Simulation summary

monoclinic HfO2 (P21/c), Y on Hf's site next to Zr on Hf's site, charge 0, spin 1/2, about C1 symmetry, nucleus: O with 2 Hf at 2.14 to 2.16 Å and 1 Y at 2.37 Å, with the most spin
functional: r2SCAN on HSE06 geometries
remark: in a test radical the isotropic part was over 25% off the all-electron value
isotropic ¹⁷O HFCC: -75.9 MHz
anisotropic ¹⁷O hyperfine coupling constant b (A∥ = a + 2b): -96.8 MHz